Calculations on fluorine migration along a Σ5 [001](310) symmetric tilt grain boundary of bcc-W with PBEsol (remark: the same calculation in r2SCAN missed its lab check) yield a relative energy of substitutional F, referenced to the most stable F state there of 0.40 eV and a relative energy of interstitial F, referenced to the most stable F state there of 0.00 eV.